DFT results

Task: estimate the r²SCAN with HSE06 band edges result for Ga vacancy in GaVO4 [Cmcm] (remark: further charges may be stable).
Answer: zero phonon line (electron capture at charge -2) 3.02 eV, relaxation energy (electron capture at charge -2) 1.13 eV, mean phonon energy (electron capture at charge -2) 83 meV, lower bound on the Huang Rhys factor (electron capture at charge -2) 13.6, classical barrier to nonradiative capture (electron capture at charge -2) 0.78 eV and emission peak if radiative (electron capture at charge -2) 1.88 eV

Task: estimate the r2SCAN result for the (131) surface of Mn2B3 [Cmcm] (ending in B over B and MnB).
Answer: outer atoms move out from slab middle (B) -0.10 Å